Calculated properties

TlSbF6 in R-3 by PBEsol → atomic volume 16 A^3/atom
ordered CoPTe0.625Se0.375 in P1, No. 1 by r2SCAN (remark: doubtful: the cell isn't fully relaxed) → atomic volume 16 A^3/atom
intermetallic BaMg2Au2 in I4/mmm, No. 139 by r2SCAN → atomic volume 25 A^3/atom
intermetallic TaZnAl2 in P4/mmm, No. 123 by vdW-DF3-opt2 → atomic volume 15 A^3/atom
InGa2Y3N6 in Amm2 by r2SCAN → atomic volume 15 A^3/atom
PbSi4O9 in C2 by HSE06 → atomic volume 11 A^3/atom
AgPS in Pnma, No. 62 by HSE06 → atomic volume 21 A^3/atom
ordered Sn0.875Si0.125 in Cm, No. 8 by PET-OMAD-S (machine-learned potential) → atomic volume 33 A^3/atom